TASK predicts that Ag substituting for Si (site 1 of 2) in 4H-SiC (P63mc) (1 in 16) (remark: doubtful: the moment doesn't fit the electron count, so bands are partly filled on this k-mesh) has a total spin magnetic moment of the cell of 1.438 μ_B and a maximum atom-resolved spin moment of 0.217 μ_B.
DFT-r2SCAN gives a neutral Ca vacancy in Ca2NbN3 (Cmc21) (36-atom cell) a total spin magnetic moment of the cell of 2 μ_B and a maximum atom-resolved spin moment of 0.542 μ_B.
DFT (LDA) gives Sr substituting for Y in hexagonal YH3O3 (P63/m) (1 in 4) (remark: doubtful: the moment doesn't fit the electron count, so bands are partly filled on this k-mesh) a total spin magnetic moment of the cell of 0.571 μ_B and a maximum atom-resolved spin moment of 0.036 μ_B.
DFT (LDA) predicts that a Zn-for-B substitution (site 4 of 4) in B3Si (No. 12) (1 of 48 replaced) (remark: doubtful: the moment doesn't fit the electron count, so bands are partly filled on this k-mesh) has a total spin magnetic moment of the cell of 0.535 μ_B and a maximum atom-resolved spin moment of 0.158 μ_B.
WC gives Sb substituting for Cu in CaCuPtO4 (Imma) (1 in 4) a total spin magnetic moment of the cell of 2.001 μ_B and a maximum atom-resolved spin moment of 0.534 μ_B.
TM predicts that the neutral V_S defect (site 5 of 5) in Hf2Sn2S5Se3 (P3m1) (48 atoms/cell) (remark: doubtful: the moment doesn't fit the electron count, so bands are partly filled on this k-mesh) has a total spin magnetic moment of the cell of 1.46 μ_B and a maximum atom-resolved spin moment of 0.201 μ_B.
mBJ gives the Ge_Se defect in zinc-blende BeSe (F-43m) (1 out of 27) a total spin magnetic moment of the cell of 2 μ_B and a maximum atom-resolved spin moment of 0.637 μ_B.
r²SCAN+rVV10 gives a neutral Zr vacancy in CsCuZrSe3 (Cmcm) (36-atom cell) (remark: doubtful: the moment doesn't fit the electron count, so bands are partly filled on this k-mesh) a total spin magnetic moment of the cell of 0.699 μ_B and a maximum atom-resolved spin moment of 0.068 μ_B.
DFT-r2SCAN gives the N_O defect (4-fold site) in Zr3TiO8 (P-43m) (12.5% N doping) a total spin magnetic moment of the cell of 1 μ_B and a maximum atom-resolved spin moment of 0.524 μ_B.
r²SCAN+D3(BJ)-ATM gives Ge substituting for In (site 2 of 3) in ZnIn3AsSe4 (P1) (1 in 12) (remark: doubtful: the moment doesn't fit the electron count, so bands are partly filled on this k-mesh) a total spin magnetic moment of the cell of 0.889 μ_B and a maximum atom-resolved spin moment of 0.143 μ_B.
DFT-PBEsol gives the N_O defect (5-fold site) in SrTiO3 (Imma) (4.17% N doping) a total spin magnetic moment of the cell of 1 μ_B and a maximum atom-resolved spin moment of 0.499 μ_B.
TM gives the neutral Ca_i defect in RbCaVCl6 (P312) (27 atoms/cell) a total spin magnetic moment of the cell of 8 μ_B and a maximum atom-resolved spin moment of 2.354 μ_B.
DFT-PBEsol predicts that the neutral V_Mg defect in Mg2FeH6 (Fm-3m) (36 atoms/cell) has a total spin magnetic moment of the cell of 2 μ_B and a maximum atom-resolved spin moment of 0.548 μ_B.
TASK gives the neutral V_K defect in RbKMnF6 (F-43m) (36 atoms/cell) a total spin magnetic moment of the cell of 11 μ_B and a maximum atom-resolved spin moment of 2.782 μ_B.
DFT-PBEsol gives the neutral V_Al defect (site 2 of 2) in Sc5Al3N8 (P4mm) (32 atoms/cell) (remark: doubtful) a total spin magnetic moment of the cell of 0.999 μ_B.
r²SCAN+rVV10 gives the Sb_S defect in K2MoO2S2 (C2/c) (1 out of 8) (remark: doubtful: the moment doesn't fit the electron count, so bands are partly filled on this k-mesh) a total spin magnetic moment of the cell of 0.500 μ_B and a maximum atom-resolved spin moment of 0.135 μ_B.